Calculated properties

* Ni8SnAs2 [P-1], (100) surface, 8.2 Å film: r2SCAN+rVV10 average DOS within approximately ±0.2 eV of the Fermi level 0.784 states/eV per atom